First-principles data

Calculations on Ag3Au12Sb (#123) with r²SCAN yield an ε″ (interband, 3 eV) of 8.5 and an ε″ (interband, 5 eV) of 4.8.
Calculations on La4PdPTe2 (#10) with r2SCAN+rVV10 yield an ε″ (interband, 0.5 eV) of 38, an ε″ (interband, 0.75 eV) of 24, an ε″ (interband, 1 eV) of 12, an ε″ (interband, 1.25 eV) of 7.1, an ε″ (interband, 1.5 eV) of 4.8 and an ε″ (interband, 2 eV) of 5.0.
Calculations on LaYS2 (#123) with r²SCAN yield an ε″ (interband, 0.5 eV) of 8.7, an ε″ (interband, 0.75 eV) of 4.0, an ε″ (interband, 1 eV) of 2.5, an ε″ (interband, 1.25 eV) of 1.9, an ε″ (interband, 1.5 eV) of 1.9 and an ε″ (interband, 2 eV) of 1.9.
With r²SCAN, we obtain for Zn2InAs2 (P-3m1) an ε″ (interband, 0.5 eV) of 3.0, an ε″ (interband, 0.75 eV) of 3.8, an ε″ (interband, 1 eV) of 5.7, an ε″ (interband, 1.25 eV) of 11, an ε″ (interband, 1.5 eV) of 17 and an ε″ (interband, 2 eV) of 21.
Calculations on Sr2Ir2Al3 (C2/m) with r²SCAN yield an ε″ (interband, 0.5 eV) of 62, an ε″ (interband, 0.75 eV) of 42, an ε″ (interband, 1 eV) of 31, an ε″ (interband, 1.25 eV) of 25, an ε″ (interband, 1.5 eV) of 19 and an ε″ (interband, 2 eV) of 9.7.
Calculations on Sr2Pd6AuGe (C2/m) with r²SCAN yield an ε″ (interband, 0.5 eV) of 38, an ε″ (interband, 0.75 eV) of 24, an ε″ (interband, 1 eV) of 18, an ε″ (interband, 1.25 eV) of 17, an ε″ (interband, 1.5 eV) of 20 and an ε″ (interband, 2 eV) of 21.
Calculations on quaternary Heusler TiFeCoSn with r²SCAN yield an ε″ (interband, 3 eV) of 19 and an ε″ (interband, 5 eV) of 9.9.
With r²SCAN, we obtain for CaIn5O8 (#216) an ε″ (interband, 0.5 eV) of 0.00, an ε″ (interband, 0.75 eV) of 0.00, an ε″ (interband, 1 eV) of 0.01, an ε″ (interband, 1.25 eV) of 3.4, an ε″ (interband, 1.5 eV) of 2.4 and an ε″ (interband, 2 eV) of 0.97.
With r²SCAN, we obtain for Ba2Rh3Ir2B4 (#69) an ε″ (interband, 0.5 eV) of 23, an ε″ (interband, 0.75 eV) of 20, an ε″ (interband, 1 eV) of 22, an ε″ (interband, 1.25 eV) of 21, an ε″ (interband, 1.5 eV) of 19 and an ε″ (interband, 2 eV) of 15.
Calculations on CaLaNi2 (#38) with r²SCAN yield an ε″ (interband, 3 eV) of 13 and an ε″ (interband, 5 eV) of 3.9.
Calculations on Zn6Ga8Al (#162) with r²SCAN yield an ε″ (interband, 0.5 eV) of 131, an ε″ (interband, 0.75 eV) of 70, an ε″ (interband, 1 eV) of 62, an ε″ (interband, 1.25 eV) of 43, an ε″ (interband, 1.5 eV) of 33 and an ε″ (interband, 2 eV) of 25.
Calculations on YZr2Pt9 (#123) with r²SCAN yield an ε″ (interband, 0.5 eV) of 7.9, an ε″ (interband, 0.75 eV) of 7.6, an ε″ (interband, 1 eV) of 13, an ε″ (interband, 1.25 eV) of 14, an ε″ (interband, 1.5 eV) of 21 and an ε″ (interband, 2 eV) of 36.